formula; symmetry; functional; remark; energy of mixing from UWN4 and UMoN4 in the P4/mmm structure [meV/atom]
U2MoWN8; I4/mmm; DFT-r2SCAN; doubtful: the cell and its end members may not have kept one structure; -0.822